{"formula": "gas-phase reaction of WF6 with (CH3)2NNH2 to form W(CH3N(CH3)NH)F5 by proton transfer and HF elimination", "xc": "transition-state theory with Eckart tunneling on PBE0-D3(BJ)//ωB97X-D3(BJ)", "remark": "the same calculation in ωB97M-V missed its lab check on rates", "log10 of the rate constant in cm³ molecule⁻¹ s⁻¹ (100 °C, high-pressure limit)": -24.3, "log10 of the rate constant in cm³ molecule⁻¹ s⁻¹ (200 °C, high-pressure limit)": -22.5, "log10 of the rate constant in cm³ molecule⁻¹ s⁻¹ (300 °C, high-pressure limit)": -21.2, "log10 of the rate constant in cm³ molecule⁻¹ s⁻¹ (400 °C, high-pressure limit)": -20.3}
{"formula": "amorphous indium-gallium oxide (1:2 In:Ga)", "case": "O atom (bonded to 3 Ga; 2.57 Å from the defect) at an O vacancy (charge 0; the missing O was bonded to 4 Ga; nearest metals Ga at 1.8 Å, Ga at 2.1 Å, Ga at 2.3 Å, Ga at 2.3 Å and Ga at 3.2 Å)", "xc": "DFT (r2SCAN)", "remark": "not checked against measurements; a learned potential made the glass; with the core hole its sign may differ", "initial-state O 1s binding-energy shift (relative to its element's mean in the defect-free film) [eV]": -0.08, "initial-state O 1s binding-energy shift (relative to the same atom without the defect) [eV]": 0.56}